Calculated properties

crystal & symmetry & system & functional & result \\
\hline
Mg2Cd2Hg2TeS5 & C2 & -1.5% uniaxial strain along [010] & PBEsol & atomic volume 25.6 Å^3/atom \\
cubic RhAsTe & P2_13, #198 & - & r²SCAN+D3(BJ)-ATM & atomic volume 19.7 Å^3/atom \\
tetragonal Hf8Co2MgAg & I4/mmm, #139 & - & PBEsol & density of states within about 0.4 eV of the Fermi energy 0.711 states/eV per atom; spin polarization near the Fermi level -5.75 %; VRH shear modulus G 54.31 GPa; E_Hill 141.1 GPa; highest Γ-point phonon frequency of the simulation cell 282.6 cm⁻¹; ΔE_mix vs. P4/mmm Hf4CoAg and P4/mmm Hf4CoMg 2.303 meV/atom \\
rhombohedral SiGe8C & R3m, #160 & - & r2SCAN & calculated band gap 0.00 eV \\